Calculated properties

O interstitial in amorphous In-Zn-O (In:Zn = 5:1) / DD-PBE0 (remark: a learned potential made the glass; not checked against measurements; it may sooner change its charge at most sites; a lower hop is often missed) / standard deviation over sites of the lowest single-hop barrier (charge -2, the spare oxide ion moves on) 0.33 eV / standard deviation over sites of the lowest single-hop barrier (charge 0, the O-O bond passes to another pair of O) 0.20 eV
beta-Si3N4 (P63/m), Pd on Si's site, charge -3, spin 1/2, about C1 symmetry, nucleus: N with 3 Si at 1.72 to 1.77 Å, 3.14 Å from the atom with the most spin / r2SCAN on HSE06 geometries / ¹⁴N nuclear quadrupole coupling constant -2.17 MHz / net spin within the atom's Voronoi cell 0.026 electrons
In on Si's site with added H near the interface of pseudomorphic Si0.75Ge0.25 on Si(001), 3.4 Å into the Si from interface 1 / HSE06 (remark: one site in one model; a metastable level; the passivant doesn't stay bonded at the defect; this method missed its lab check) / trap energy E_T − E_V for the -1/-2 transition, with respect to the Si₀.₇₅Ge₀.₂₅ valence band 0.54 eV
amorphous multicomponent oxide with In, Ga and Zn cations in a mole ratio of 3:1:2, O atom (neighbours Ga at 1.93 Å (which has 4 O), In at 2.23 Å (5 O), In at 2.24 Å (6 O), In at 2.31 Å (5 O)), defect-free, quenched sample 5, 1 eV broadening, energy scale calibrated to ZnO's measured peak / r2SCAN with a full core hole (remark: not checked against measurements; a learned potential made the glass) / peak absorption cross section at the oxygen K edge (1st peak out of 2) 1.14 Mb / O K-edge XANES peak height (absolute cross section, 2nd of 2 peaks) 0.78 Mb
an extra Cl atom in amorphous Ti42C17N41, in one cell, at the highest saddle of the easiest endless path, with nearby atoms C 1.89, Ti 2.39, Ti 2.48, Ti 2.63, Ti 2.98, Ti 3.04 Å away / r2SCAN (remark: a learned potential made the glass) / Cl Bader charge -0.50 e / estimated chlorine partial volume v_Cl 14.4 Å³ / max. host atom displacement (Ti moves most) 1.08 angstrom
gas-phase formation of WH₂Br₃ and HBr from WHBr₄ and H₂ by protonolysis / PBE0-D3(BJ)//ωB97X-D3(BJ) (remark: the same calculation in ωB97M-V missed its lab check on transition metals' reaction enthalpies; strong spin-orbit coupling is left out) / ΔH_rxn at 298 K 72.8 kJ/mol
hydroxylated rutile SnO₂(110) with 4.7 terminal OH and 4.7 bridging OH per nm², reaction O-H* + InMe2(dmp) → O-InMe(dmp)* + CH4 (first ligand exchange; dmp = 3-dimethylaminopropyl), 1.29 nm² cell / r2SCAN+rVV10 (remark: other bonds change too; sensitive to the slab's thickness) / bond distance of the new In-O bond in the product state 2.18 angstrom
SiH₃SiH₂–H bond-breaking step Si₂H₆* → SiH₃SiH₂* + H* on Si-terminated Mo₃Si(110) with 3.0 CO nm⁻² preadsorbed, 1.35 nm² cell / r2SCAN+rVV10//rev-vdW-DF2 (remark: the same calculation in rev-vdW-DF2 missed its lab check on clean surfaces' barriers; the saddle has no imaginary mode on a rigid slab) / transition-state energy relative to the gas-phase reactant -1.85 eV / transition-state destabilisation relative to the clean surface, both energies referenced to the gas (positive = less stable) -0.39 eV
bilayer of BiTeCl (Cl-Bi-Te from the bottom) on BiTeCl (Te-Bi-Cl from the bottom) in AbC AbC stacking, sites lettered from the bottom, anions in capitals / r2SCAN+rVV10 (remark: not checked against measurements) / E_VBM relative to the top-surface vacuum level, at k = Γ + 0.20(K − Γ) -6.125 eV / proportion of the valence-band-edge state localised in layer 1 from the bottom 50 % / proportion of the valence-band-edge state localised in layer 2 from the bottom 50 % / Γ-point CB edge position vs. top vacuum level -4.076 eV / wavefunction weight on layer 1 from the bottom at the conduction band edge E_c 50 % / wavefunction weight on layer 2 from the bottom at the conduction band edge E_c 50 %
Si(100)-(2×1):Cl with one Cl on each dimer atom, etch step Cl(g) → Cl (on its neighbour Si), with the surface's Si-Si parted (the first reaction of Cl• near the C-Si back bond of (*Si)2CCl2; once the site has reacted with 1 Cl2; C in place of the reacting Si atom), 1.18 nm² cell / RPBE//r2SCAN+rVV10 (remark: not checked against measurements; includes the strain of a crowded layer; without the halogen atom's spin-orbit coupling) / binding energy of the reactant on the surface before reaction (negative if bound) -0.12 eV
ordered Ga₀.₅Al₀.₅Sb (P4̄m2, tetragonal), Fe_{Ga} center, an ordered alloy, with the pure elements as reservoirs / r2SCAN+rVV10 with HSE06 band edges (remark: not checked against measurements) / formation energy with the Fermi level at midgap 1.72 eV / stable charge state q at midgap E_F -1 e
HfO2 (Pca21), La on Hf's site next to La on Hf's site, charge -1, spin 1/2, about C1 symmetry, nucleus: La with 8 O at 2.21 to 3.02 Å, part of the defect, 4.72 Å from the atom with the most spin / HSE06 (remark: this charge is never the stable one; the defect's images may have set the spin's place; the electron may be partly the host's own; the isotropic part lacks core polarization) / ¹³⁹La A-tensor principal component (smallest in magnitude) 12.0 MHz / ¹³⁹La A-tensor principal component (intermediate in magnitude) 12.2 MHz / eigenvalue of the ¹³⁹La hyperfine interaction tensor with the largest absolute value 60.1 MHz